[PBEsol with a finer k-mesh on r2SCAN+rVV10 geometries] a shorted capacitor of polar (Pca21) HfO2 (111) between Ru(0001) electrodes, 6 cation planes thick, hcp Ru strained to fit the film, abrupt single-domain model, polarization counted from cubic fluorite, with 1/2 O removed for each outermost cation at its top interface, polarized away from the top interface (remark: not checked against measurements; includes any change in the interface's reconstruction): energy relative to the stoichiometric interface (O2 reference at 0 K, uncorrected) = 3.70 eV per O removed
[r2SCAN+rVV10] InN (10-10) surface, otherwise clean, reaction In(CH3)2* → InCH3* + CH3* (decomposition of an adsorbed fragment; the group's CH3 moves to a surface In atom that is three or more bonds from its site, and its In atom bonds to a surface N atom that is two bonds from its site) at two bonded surface atoms (In-H and N-In(CH3)2), 1.61 nm² simulation cell (remark: not checked against measurements; the initial surface has a lower form; the surface rearranged as it relaxed): reaction energy = -0.30 eV, ΔEr to the product at the lowest-energy site found = -1.00 eV
[HSE06 on r2SCAN+rVV10 geometries] ZrO2, polar orthorhombic phase (Pca21), coherent with the (101) plane of the polar phase at +2% biaxial strain, in its own most stable orientation (remark: not checked against measurements): calculated VBM–CBM gap = 5.48 eV
[LDA] Mg+W co-substituted rocksalt AlN (cation-site fractions: 12.5% Mg, 4.17% W), fully relaxed, single Al40Mg6W2N48 SQS (remark: the same calculation in r2SCAN+rVV10 missed its lab check): total energy relative to the wurtzite structure = 78.1 meV per formula unit